DFT results

tetragonal B2LaNRh2 (No. 139) was studied in r2SCAN (remark: without LO-TO splitting), where its ω_max(Γ) equals 1132 cm-1.
Within r2SCAN, tetragonal Cr7Ta (No. 139) (remark: without LO-TO splitting) is found to have an ω_max(Γ) of 340 cm-1.
Within PET-MAD-S 1.6 (machine-learned potential), Ca2HgZnSe4 (R3m) (remark: without LO-TO splitting) is found to have an ω_max(Γ) of 266 cm-1.
In2Al3P2Sb3 (R3m) (on the lattice of In2Al3As2Sb3) was studied in PBEsol (remark: without LO-TO splitting), where its ω_max(Γ) equals 397 cm-1.